Computed values

| Formula | Space group | Case | Method | Remark | Result |
|---|---|---|---|---|---|
| Ag2MnAlS4 | I-4 | neutral Ag vacancy (site 1 of 2), 32-atom cell | DFT-LDA | doubtful: the average over energy may be far from the value at the Fermi level itself, and can even change the other way | mean density of states in a window of roughly ±0.4 eV centred on EF 0.378 states/eV per atom |
| ordered NbMoS1.5Se2.5 | P3m1 | Te replacing Se (site 2 of 5), 1 in 15 | rVV10 | - | mean density of states in a window of roughly ±0.4 eV centred on EF 0.468 states/eV per atom |
| ordered Hf0.5Ti0.5Te1.25S0.25Se0.5 | P1 | - | rev-vdW-DF2 | - | mean density of states in a window of roughly ±0.4 eV centred on EF 0.416 states/eV per atom; ΔE_mix vs. Cm HfTiS3Se and Cm HfTiTe3Se 16.45 meV atom⁻¹ |
| Ta2CrRu | Fm-3m | - | LAK | - | mean density of states in a window of roughly ±0.4 eV centred on EF 0.252 states/eV per atom |
| TaNbCo2P2 | Pmn21 | - | r2SCAN meta-GGA | - | mean density of states in a window of roughly ±0.4 eV centred on EF 0.663 states/eV per atom; ΔE_mix vs. Pnma TaCoP and Pnma NbCoP -1.466 meV atom⁻¹ |
| Ti6InBi | Amm2 | neutral vacant Ti site (site 2 of 4), 32-atom cell | HSE06 hybrid DFT | - | mean density of states in a window of roughly ±0.4 eV centred on EF 0.817 states/eV per atom |
| Y4AsP2Se | P2/m | Te substituting for Se, 1 in 4 | HSE06 hybrid DFT | - | mean density of states in a window of roughly ±0.4 eV centred on EF 0.203 states/eV per atom |
| CaMgZn2Al2 | P-3m1 | - | HSE06 hybrid DFT | - | mean density of states in a window of roughly ±0.4 eV centred on EF 0.320 states/eV per atom |
| Ta3Nb3As2P4 | Imm2 | neutral antisite Nb on the Ta sublattice (next to 6 P), 48-atom cell | HSEsol | - | mean density of states in a window of roughly ±0.4 eV centred on EF 0.133 states/eV per atom |
| Sc2Fe3Al | P6_3/mmc | Y replacing Sc, 1 in 12 | DFT (PBEsol) | - | mean density of states in a window of roughly ±0.4 eV centred on EF 0.926 states/eV per atom; spin polarization around the Fermi energy -13.08 %; total spin magnetic moment of the cell 19.72 Bohr magnetons; maximum atom-resolved spin moment 1.457 Bohr magnetons |
| 1T-tantalum disulphide | - | Pb replacing Ta, 11.1% Pb | r2SCAN+D3(BJ) | doubtful: the cells may differ in a second way, such as a distortion that only some of them made, so their differences needn't come from the stated change | mean density of states in a window of roughly ±0.4 eV centred on EF 0.372 states/eV per atom |
| Ag4CuIn3 | P3m1 | - | DFT (PBEsol) | - | mean density of states in a window of roughly ±0.4 eV centred on EF 0.287 states/eV per atom |
| NbTi3Si3Ge | Pm | - | HSE06 hybrid DFT | - | mean density of states in a window of roughly ±0.4 eV centred on EF 0.407 states/eV per atom |
| Pt2CoPdNi12 | Fmm2 | - | revTPSS | - | mean density of states in a window of roughly ±0.4 eV centred on EF 1.449 states/eV per atom; spin polarization around the Fermi energy -69.26 %; maximum atom-resolved spin moment 1.945 Bohr magnetons |
| TiMo3Se8 | Pmm2 | P substituting for Se (site 3 of 4), 1 in 16 | r2SCAN meta-GGA | - | mean density of states in a window of roughly ±0.4 eV centred on EF 0.426 states/eV per atom |
| Sc4As3Te | Cmmm | Zr replacing Sc (next to 5 As and 1 Te), 1 in 16 | r2SCAN+SOC | - | mean density of states in a window of roughly ±0.4 eV centred on EF 0.325 states/eV per atom |
| Ca2IrInN | P4/mmm | Al substituting for In, 1 in 6 | MS-B86bl | - | mean density of states in a window of roughly ±0.4 eV centred on EF 0.436 states/eV per atom |
| Hf3Te2 | I4/mmm | Zn replacing Hf (10-fold site), 1 in 15 | LDA+U+SOC | - | mean density of states in a window of roughly ±0.4 eV centred on EF 0.598 states/eV per atom |
| Mo2IrRh | Pmm2 | neutral antisite Mo on the Rh sublattice, 32-atom cell | DFT (PBEsol) | - | mean density of states in a window of roughly ±0.4 eV centred on EF 0.817 states/eV per atom |
| ordered CrTa0.5Nb0.5C2 | R-3m | W replacing Nb, 1 in 4 | OFR2 | - | mean density of states in a window of roughly ±0.4 eV centred on EF 0.445 states/eV per atom; spin polarization around the Fermi energy 25.58 %; maximum atom-resolved spin moment 2.096 Bohr magnetons |
| Mg6La2Si3 | P31m | neutral La vacancy, 66-atom cell | vdW-DF2 | - | mean density of states in a window of roughly ±0.4 eV centred on EF 0.300 states/eV per atom |
| Ti2MnFeRh2Al2 | P-4m2 | neutral antisite Fe on the Mn sublattice, 32-atom cell | r2SCAN+rVV10 | doubtful | mean density of states in a window of roughly ±0.4 eV centred on EF 0.251 states/eV per atom; spin polarization around the Fermi energy -15.32 %; total spin magnetic moment of the cell 2.986 Bohr magnetons; maximum atom-resolved spin moment 3.569 Bohr magnetons |
| Zr4NbNi5Sn5 | R3m | Cd replacing Sn (site 5 of 5), 1 in 15 | rev-vdW-DF2 | - | mean density of states in a window of roughly ±0.4 eV centred on EF 0.277 states/eV per atom |
| WNiAl2 | Fm-3m | Mn replacing Ni, 12.5% Mn | SCAN+rVV10 | - | mean density of states in a window of roughly ±0.4 eV centred on EF 0.722 states/eV per atom; spin polarization around the Fermi energy -1.43 %; maximum atom-resolved spin moment 3.106 Bohr magnetons |
| Ti4SiC2Sb | P-6m2 | - | HSE06 hybrid DFT | - | mean density of states in a window of roughly ±0.4 eV centred on EF 0.404 states/eV per atom |
| NbCo2Sn | Pmma | - | HSE03 | - | mean density of states in a window of roughly ±0.4 eV centred on EF 0.340 states/eV per atom; spin polarization around the Fermi energy 78.21 %; maximum atom-resolved spin moment 1.589 Bohr magnetons |
| ScHfZr6 | Amm2 | Ti substituting for Hf, 1 in 4 | r2SCAN meta-GGA | - | mean density of states in a window of roughly ±0.4 eV centred on EF 0.892 states/eV per atom |
| 9R-barium ruthenium trioxide | - | Ag replacing Ru (site 2 of 2), 1 in 6 | HSE06 hybrid DFT | - | mean density of states in a window of roughly ±0.4 eV centred on EF 0.394 states/eV per atom |
| HfN (hafnium(III) nitride) | P6_3/mmc | Cl replacing N, 1 in 16 | r2SCAN meta-GGA | - | mean density of states in a window of roughly ±0.4 eV centred on EF 0.221 states/eV per atom |
| YZrN2 | R-3m | Hf replacing Zr, 1 in 7 | HISS | - | mean density of states in a window of roughly ±0.4 eV centred on EF 0.173 states/eV per atom |
| Ge3C2 | I-4m2 | - | r2SCAN meta-GGA | - | mean density of states in a window of roughly ±0.4 eV centred on EF 0.075 states/eV per atom |
| Ca2MnPd3As4 | P-4m2 | - | r2SCAN+rVV10 | - | mean density of states in a window of roughly ±0.4 eV centred on EF 0.353 states/eV per atom; spin polarization around the Fermi energy 1.66 %; maximum atom-resolved spin moment 4.042 Bohr magnetons |